crystal & system & method & remark & result \\
\hline
the gas-phase reaction Ta(NtBu)(NMe2)3 + H2O → Ta(NtBu)(NMe2)2(OH) + HNMe2 & - & transition-state theory on ωB97M-V//PBE0-D3(BJ) & not checked against measurements; the reactants first form a complex; the barrier from the reactants' complex may be much higher & log10 of the rate per molecule in s⁻¹ under 100 Pa of the co-reactant (200 °C) 2.8; log10 of the rate per molecule in s⁻¹ under 100 Pa of the co-reactant (300 °C) 2.7; log10 of the rate per molecule in s⁻¹ under 100 Pa of the co-reactant (400 °C) 2.7 \\
gas-phase reaction Ga(dmap)3 + H2O → Ga(OH)(dmap)2 + Hdmap & dmap: 1-dimethylamino-2-propoxo & transition-state theory on ωB97M(2)//PBE0-D3(BJ) & not checked against measurements; the barrier from the reactants' complex may be much higher & log10 of the rate per molecule in s⁻¹ under 100 Pa of the co-reactant (200 °C) -0.8; log10 of the rate per molecule in s⁻¹ under 100 Pa of the co-reactant (300 °C) -0.4; log10 of the rate per molecule in s⁻¹ under 100 Pa of the co-reactant (400 °C) -0.1 \\
gas-phase reaction PMe3 + HF → PMe2F + CH4 & - & transition-state theory on ωB97M-V//PBE0-D3(BJ) & not checked against measurements; the barrier from the reactants' complex may be much higher & log10 of the rate per molecule in s⁻¹ under 100 Pa of the co-reactant (200 °C) -23.2; log10 of the rate per molecule in s⁻¹ under 100 Pa of the co-reactant (300 °C) -18.6; log10 of the rate per molecule in s⁻¹ under 100 Pa of the co-reactant (400 °C) -15.3 \\
the gas-phase reaction In(NMe2)3 + H2S → In(NMe2)2(SH) + HNMe2 & - & transition-state theory on PBE0-D3(BJ)//ωB97M-V & not checked against measurements; the reactants first form a complex; the barrier from the reactants' complex may be much higher & log10 of the rate per molecule in s⁻¹ under 100 Pa of the co-reactant (200 °C) 6.2; log10 of the rate per molecule in s⁻¹ under 100 Pa of the co-reactant (300 °C) 5.5; log10 of the rate per molecule in s⁻¹ under 100 Pa of the co-reactant (400 °C) 5.0 \\
the gas-phase reaction Zn(OMe)2 + HF → ZnF(OMe) + MeOH & - & transition-state theory on ωB97M(2)//PBE0-D3(BJ) & not checked against measurements; the saddle lies below the separated products; the reactants first form a complex; the barrier from the reactants' complex may be much higher & log10 of the rate per molecule in s⁻¹ under 100 Pa of the co-reactant (300 °C) 6.9; log10 of the rate per molecule in s⁻¹ under 100 Pa of the co-reactant (400 °C) 6.3 \\
the gas-phase reaction Mg(iPr-amd)2 + NH3 → Mg(NH2)(iPr-amd) + HiPr-amd & iPr-amd: N,N'-diisopropylacetamidinato & transition-state theory on ωB97M(2)//PBE0-D3(BJ) & not checked against measurements; the saddle lies below the separated products; the reactants first form a complex; the barrier from the reactants' complex may be much higher & log10 of the rate per molecule in s⁻¹ under 100 Pa of the co-reactant (200 °C) -2.9; log10 of the rate per molecule in s⁻¹ under 100 Pa of the co-reactant (300 °C) -0.5; log10 of the rate per molecule in s⁻¹ under 100 Pa of the co-reactant (400 °C) 1.2 \\
the gas-phase reaction GeMe4 + NH3 → GeMe3(NH2) + CH4 & - & transition-state theory on ωB97M-V//PBE0-D3(BJ) & not checked against measurements; the barrier from the reactants' complex may be much higher & log10 of the rate per molecule in s⁻¹ under 100 Pa of the co-reactant (200 °C) -22.2; log10 of the rate per molecule in s⁻¹ under 100 Pa of the co-reactant (300 °C) -17.7; log10 of the rate per molecule in s⁻¹ under 100 Pa of the co-reactant (400 °C) -14.6 \\
gas-phase reaction Ga(NMe2)3 + NH3 → Ga(NH2)(NMe2)2 + HNMe2 & - & transition-state theory on ωB97M-V//PBE0-D3(BJ) & not checked against measurements; the barrier from the reactants' complex may be much higher & log10 of the rate per molecule in s⁻¹ under 100 Pa of the co-reactant (200 °C) 2.0; log10 of the rate per molecule in s⁻¹ under 100 Pa of the co-reactant (300 °C) 2.1; log10 of the rate per molecule in s⁻¹ under 100 Pa of the co-reactant (400 °C) 2.2 \\